Computed values

## rhombohedral K2SiTeO6 (space group #146)
DFT-r2SCAN results
V/N: 13.5 Å^3/atom